{"compound": "Li2Cr2B4O9(OH)3", "space_group": "P1", "method": "r²SCAN+U", "formation energy [eV/atom]": -2.19}
{"compound": "Mn₄GaGeW₂O₁₂", "space_group": "P-1", "method": "r²SCAN+U", "total magnetic moment per atom [μB per atom]": 0.00}
{"compound": "Ti₁₂Fe₁₂N₅ (titanium iron nitride)", "space_group": "F-43m", "system": "double counting: fixed, bands: r2scan, kelvin: 600", "method": "r²SCAN+DMFT at 600 K with a fixed double counting", "magnetic-ion character at the poorer band edge in DMFT, set to 0 if gapless or if a wide band determines the gap [%]": 0.00}
{"compound": "Ba₅YbIn₄F₂₄ (barium ytterbium indium fluoride)", "space_group": "P4/m", "method": "r2SCAN meta-GGA", "formation energy [eV/atom]": -3.59}
{"compound": "GaSnO₂ (gallium tin oxide)", "space_group": "C2/m", "method": "r²SCAN+rVV10", "total magnetic moment per atom [μB per atom]": 0.00}
{"compound": "ordered Rb₀.₅Li₀.₅NO₃", "space_group": "P-42₁m", "method": "r2SCAN meta-GGA", "crystal density [g cm⁻³]": 1.80, "E_hull (compound itself excluded from the hull) [meV/atom]": 68, "atomization energy per atom [eV/atom]": 3.87}
{"compound": "Ag₃GaSiO₅", "space_group": "Cc", "method": "r2SCAN meta-GGA", "total magnetic moment per atom [μB per atom]": 0.00}
{"compound": "Li₂V₃O₅ (lithium vanadium oxide)", "space_group": "P4₂/m", "method": "r²SCAN+U", "max. AM spin splitting [eV]": 0.27, "average altermagnetic spin splitting [eV]": 0.059, "E(lowest non-altermagnetic order) − E(lowest altermagnetic order) [meV per magnetic atom]": 44.8}
{"compound": "double perovskite Sr₂FeWO₆", "method": "r²SCAN+U", "formation energy [eV/atom]": -2.68}
{"compound": "Be₄NiO₅ (beryllium nickel oxide)", "space_group": "Pmn2₁", "method": "r2SCAN meta-GGA", "maximum local magnetic moment [μ_B]": 1.58, "saturation magnetization [T]": 0.00, "ferromagnetic stabilization energy relative to the lowest competing magnetic order [meV per magnetic atom]": -134}
{"compound": "Ba₂Al₂Se₅ (barium aluminum selenide)", "space_group": "Aea2", "method": "r2SCAN meta-GGA", "total magnetic moment per atom [μB per atom]": 0.00}
{"compound": "ordered K₀.₇₅Li₀.₂₅Ge", "space_group": "Pnma", "method": "HSE06 hybrid DFT", "theoretical bandgap energy [eV]": 1.66}
{"compound": "AuGaSiO₅", "space_group": "Pmma", "method": "r²SCAN+rVV10", "formation energy [eV/atom]": -1.80}
{"compound": "SiTeS₄", "space_group": "P-1", "method": "r²SCAN+rVV10", "formation energy [eV/atom]": -0.28}
{"compound": "TiGa2Sn2", "space_group": "P4/mmm", "method": "r2SCAN meta-GGA", "formation energy [eV/atom]": 0.04}
{"compound": "Tb₂ScGe₂ (terbium scandium germanide)", "space_group": "P4/mbm", "method": "r2SCAN meta-GGA", "formation energy [eV/atom]": -0.94}
{"compound": "ZrTi₂Se₆ (zirconium titanium selenide)", "space_group": "P-31m", "method": "r²SCAN+rVV10", "formation energy [eV/atom]": -1.38}
{"compound": "wolframite-type InVO₄", "method": "DD-RSH-CAM with spin-orbit coupling", "theoretical Eg^dir − Eg (DD-RSH-CAM) [eV]": 0.00}
{"compound": "Ti5As2", "space_group": "P4/mmm", "method": "r²SCAN+rVV10", "crystal density [g cm⁻³]": 5.53, "E_hull (compound itself excluded from the hull) [meV/atom]": 289, "atomization energy per atom [eV/atom]": 4.94, "electronic density of states at the Fermi level N(EF) [per eV per atom]": 0.66}
{"compound": "Zr₃PtB₃ (zirconium platinum boride)", "space_group": "P2/m", "method": "r2SCAN meta-GGA", "crystal density [g cm⁻³]": 8.64, "E_hull (compound itself excluded from the hull) [meV/atom]": 85, "atomization energy per atom [eV/atom]": 6.85, "electronic density of states at the Fermi level N(EF) [per eV per atom]": 0.35}
{"compound": "MgZn₂BeTe₄ (magnesium zinc beryllium telluride)", "space_group": "I-4", "method": "r2SCAN meta-GGA", "bulk modulus [GPa]": 48}
{"compound": "intermetallic ScCoSn", "space_group": "P4/nmm", "method": "r2SCAN meta-GGA", "formation energy [eV/atom]": -0.46}
{"compound": "SnNbO₃ (tin niobium oxide)", "space_group": "Ima2", "method": "r²SCAN+rVV10", "crystal density [g cm⁻³]": 5.75, "E_hull (compound itself excluded from the hull) [meV/atom]": 128, "atomization energy per atom [eV/atom]": 6.00, "electronic density of states at the Fermi level N(EF) [per eV per atom]": 0.29}
{"compound": "Ti₃CrCo₆Si₂ (titanium chromium cobalt silicide)", "space_group": "P3m1", "system": "(11-20) face", "method": "r2SCAN meta-GGA", "γ_surf [J/m2]": 2.51}
{"compound": "Re3HSe4", "space_group": "P-1", "system": "(001) surface", "method": "r²SCAN+rVV10", "γ_surf [J/m2]": 0.17}
{"compound": "ZnAl2Se4", "space_group": "P-42c", "method": "r2SCAN meta-GGA", "ε∞ (r2SCAN)": 4.44}
{"compound": "Ti5Fe2GeC5", "space_group": "P4/mmm", "method": "DFT (PBEsol)", "theoretical bandgap energy [eV]": 0.00}
{"compound": "Li₂BeGeO₄", "space_group": "I-4", "method": "r²SCAN+rVV10", "atomic volume [Å^3/atom]": 9.2}
{"compound": "Sn₂NI", "space_group": "C2/c", "method": "HSE06 hybrid DFT", "theoretical min. direct gap [eV]": 1.71}
{"compound": "CaFeCuAs₂ (calcium iron copper arsenide)", "space_group": "P3m1", "method": "r²SCAN, by a search for non-collinear orders", "net magnetic moment (non-collinear calculation) [μB per formula unit]": 0.00}
{"compound": "intermetallic HfVPt₆", "space_group": "Fm-3m", "method": "r2SCAN meta-GGA", "bulk modulus [GPa]": 247}
{"compound": "Ba₃MgTe₄ (barium magnesium telluride)", "space_group": "P2₁/m", "method": "r2SCAN meta-GGA", "atomic volume [Å^3/atom]": 39.6}